Simulation summary

formula & space group & method & result \\
\hline
C6H8BKN4 & Cmc2_1 & r2SCAN+rVV10 & B_0 12 GPa \\
Al4 Ge1 Sr2 Zn3 & P-4m2 & r2SCAN & formation enthalpy -0.32 eV per atom \\